{"formula": "RbCaInCl₆", "sg": "No. 163", "xc": "r2SCAN+rVV10", "occupied Cl 3p band center relative to the valence band maximum [eV]": -0.83}
{"formula": "SrPoS3", "sg": "Pna21", "xc": "r2SCAN+rVV10", "V/N [Å³ per atom]": 27}
{"formula": "PdCu₂Ag", "sg": "No. 65", "xc": "r2SCAN", "absorption cross section per particle volume (C_abs/V) for a small sphere immersed in water, 400 to 700 nm [μm²/μm³]": 22, "absorption cross section per particle volume (C_abs/V) for a small sphere immersed in water, 700 to 1350 nm [μm²/μm³]": 4.4}
{"formula": "Sc₂AlGe₂", "sg": "No. 71", "xc": "r2SCAN", "ħω_p [eV]": 4.50, "vF,rms [×10⁵ m/s]": 5.45, "figure of merit ρ0λ [×10⁻¹⁶ Ω m²]": 14.2, "plasma frequency along the direction where it is lowest [eV]": 3.24, "highest plasma frequency ωp in any direction [eV]": 5.71, "best-axis ρλ [×10⁻¹⁶ Ω m²]": 9.93}
{"formula": "Y8Co", "sg": "P-62m", "xc": "r2SCAN", "shortest Y–Co bond length [angstrom]": 2.84, "shortest Y–Y distance [angstrom]": 3.40}
{"formula": "Ca₃Ag₂Zn₄", "sg": "No. 12", "xc": "r2SCAN", "unscreened free-electron (Drude) plasma energy [eV]": 4.55, "minimum Drude plasma frequency over polarization directions [eV]": 3.05, "lowest plasmon frequency [eV]": 9.81, "quasi-static Q_LSPR (−ε1/ε2) at 633 nm": 1.1, "opaque-surface solar absorptance α_sol [%]": 27, "light transmittance τv of a 10 nm layer [%]": 40}
{"formula": "Ir₂Ga", "sg": "No. 12", "xc": "r2SCAN", "mean imaginary part of the interband dielectric function from 800 to 2500 nm": 41}
{"formula": "Gd₂YMg₃AuGa₂", "sg": "No. 38", "xc": "r2SCAN", "V/N [Å³ per atom]": 23}
{"formula": "Sr2MgAu2", "sg": "C2/m", "xc": "r2SCAN", "absorptive part of the interband relative permittivity at 3 eV": 3.0, "absorptive part of the interband relative permittivity at 5 eV": 3.9}
{"formula": "SrMoO3", "sg": "P-1", "xc": "r2SCAN+U", "CBM effective mass [mₑ]": 1.50}
{"formula": "Ti₃NiAl₃Si₂", "sg": "No. 189", "xc": "r2SCAN", "lightness in the CIE L*a*b* color space": 75, "redness (a*)": 2, "b*": 0.00, "CIE 1976 a,b chroma": 2}
{"formula": "cubic Laves phase NpRu₂", "xc": "r2SCAN", "absorption cross section per particle volume (C_abs/V) for a small sphere immersed in water, 400 to 700 nm [μm²/μm³]": 9.6, "absorption cross section per particle volume (C_abs/V) for a small sphere immersed in water, 700 to 1350 nm [μm²/μm³]": 2.7}
{"formula": "BaRh₅P₂", "sg": "No. 71", "xc": "r2SCAN", "unscreened free-electron (Drude) plasma energy [eV]": 3.55, "minimum Drude plasma frequency over polarization directions [eV]": 3.11, "lowest plasmon frequency [eV]": 16.79, "quasi-static Q_LSPR (−ε1/ε2) at 633 nm": 0.06, "opaque-surface solar absorptance α_sol [%]": 41, "light transmittance τv of a 10 nm layer [%]": 22}
{"formula": "La₃CrWO₆S₃", "sg": "No. 176", "xc": "r2SCAN", "electron mass m* in the basal (ab) plane [mₑ]": 28, "electron effective mass along the c axis [mₑ]": 4.1}
{"formula": "Zr₄MoPd₃", "sg": "No. 123", "xc": "r2SCAN", "EFG Vzz (Mo) [×10²¹ V/m²]": 10.1, "molybdenum electric field gradient (EFG) asymmetry parameter": 0.00, "unsigned quadrupole coupling constant (QCC) of Mo [MHz]": 5.35, "maximum molybdenum nuclear quadrupole resonance (NQR) frequency [MHz]": 1.61}
{"formula": "Ba₂P₂S₆ (barium hexathiodiphosphate(IV))", "sg": "No. 14", "xc": "r2SCAN+rVV10", "K/G": 1.96, "longitudinal sound velocity [km/s]": 3.74, "shear wave velocity [km/s]": 2.06, "mean sound speed [km/s]": 2.29, "characteristic Debye temperature Θ [K]": 232, "lower limit of lattice thermal conductivity [W/(m K)]": 0.50}
{"formula": "LaPtSb", "sg": "No. 186", "xc": "r2SCAN+rVV10", "shortest Pt–Sb bond length [angstrom]": 2.65, "shortest La–Pt bond length [angstrom]": 3.23}
{"formula": "YSn₂Ge", "sg": "No. 123", "xc": "r2SCAN", "hyperbolic bandwidth [eV]": 0.00, "mean imaginary part of the interband dielectric function from 800 to 2500 nm": 53}
{"formula": "MgCdPo₂", "sg": "No. 160", "xc": "r2SCAN with spin–orbit coupling", "r2SCAN band gap with spin-orbit coupling [eV]": 0.00}
{"formula": "Rb₂CuV₂O₄(PO₄)₂", "sg": "No. 14", "xc": "r2SCAN", "effective density of states in the valence band at 300 K [cm⁻³]": 4.3e+20, "separation of the two highest valence bands in the VBM spin channel [eV]": 0.00, "separation of the valence-band edges of the two spin channels [eV]": 0.34}
{"formula": "LaRh3SiB", "sg": "Cmcm", "xc": "r2SCAN", "⟨V_Bader⟩(La) [Å3]": 20.8, "⟨V_Bader⟩(Rh) [Å3]": 19.6, "⟨V_Bader⟩(Si) [Å3]": 13.0, "⟨V_Bader⟩(B) [Å3]": 7.4}
{"formula": "Sc₂Zr₃TaN₆", "sg": "No. 12", "xc": "r2SCAN", "ħω_p [eV]": 5.76, "vF,rms [×10⁵ m/s]": 7.49, "figure of merit ρ0λ [×10⁻¹⁶ Ω m²]": 11.7, "plasma frequency along the direction where it is lowest [eV]": 4.93, "highest plasma frequency ωp in any direction [eV]": 6.56, "best-axis ρλ [×10⁻¹⁶ Ω m²]": 9.23}
{"formula": "Co₃NiAl₄", "sg": "No. 123", "xc": "r2SCAN", "shear elastic modulus [GPa]": 117, "Young's modulus of elasticity [GPa]": 289, "ν": 0.23, "density [g/cm^3]": 6.20, "modulus of hydrostatic compression [GPa]": 178, "elastic anisotropy (universal index)": 0.50}
{"formula": "post-aragonite strontium carbonate", "xc": "r2SCAN", "E_f [eV/atom]": -2.4, "measured": "SrCO3 (Pnma): formation enthalpy = -1218.4 kJ/mol (298 K)"}
{"formula": "Ag₂InGaTe₂Se₂", "sg": "No. 5", "xc": "r2SCAN+rVV10", "average partial charge on silver by Bader partitioning [e]": 0.24, "average partial charge on indium by Bader partitioning [e]": 0.98, "average partial charge on gallium by Bader partitioning [e]": 0.90, "average partial charge on tellurium by Bader partitioning [e]": -0.45, "average partial charge on selenium by Bader partitioning [e]": -0.73}
{"formula": "Gd₃Mg₃Hg₂Zn", "sg": "No. 189", "xc": "r2SCAN", "electronic density of states N(EF) with SO coupling [per eV per atom]": 0.53}
{"formula": "Rb₂LiBiCl₆", "sg": "No. 225", "xc": "r2SCAN shifted to the HSE06 gap with spin–orbit coupling", "static refractive index n(0)": 1.86, "electronic dielectric constant": 3.46, "RI at 589 nm": 1.93, "Vd": 17, "threshold energy for direct absorption of 1 per micrometer [eV]": 3.89, "calculated offset of the absorption onset above the band gap [eV]": 0.53}
{"formula": "Pt₂AuB", "sg": "No. 166", "xc": "r2SCAN", "absorptive part of the interband relative permittivity at 3 eV": 11, "absorptive part of the interband relative permittivity at 5 eV": 11}
{"formula": "KLi3Np2S6", "sg": "C2/m", "xc": "r2SCAN shifted to the HSE06 gap", "calculated offset of the absorption onset above the band gap [eV]": 0.13, "threshold energy for direct absorption of 10 per micrometer [eV]": 3.15, "absorption coefficient at 589 nm from direct transitions [per μm]": 0.00, "ideal solar conversion efficiency of a 0.5 micron thick PV cell without phonon-assisted absorption [%]": 16.6}
{"formula": "Y₂ScRhAl₃Ge₂", "sg": "No. 38", "xc": "r2SCAN", "average partial charge on yttrium by Bader partitioning [e]": 1.59, "average partial charge on scandium by Bader partitioning [e]": 1.53, "average partial charge on rhodium by Bader partitioning [e]": -3.60, "average partial charge on aluminum by Bader partitioning [e]": 1.18, "average partial charge on germanium by Bader partitioning [e]": -2.32}
{"formula": "YFeNi", "sg": "No. 74", "xc": "r2SCAN", "C11 [GPa]": 168, "C12 [GPa]": 56.6, "C13 [GPa]": 94.0, "C22 [GPa]": 178, "C23 [GPa]": 55.3, "C33 [GPa]": 168}
{"formula": "Zr₂Cu₃Zn", "sg": "No. 194", "xc": "r2SCAN", "remark": "metallic, and in good metals electrons carry most of the heat", "K/G": 2.07, "longitudinal sound velocity [km/s]": 4.95, "shear wave velocity [km/s]": 2.69, "mean sound speed [km/s]": 3.00, "characteristic Debye temperature Θ [K]": 359, "lower limit of lattice thermal conductivity [W/(m K)]": 0.93}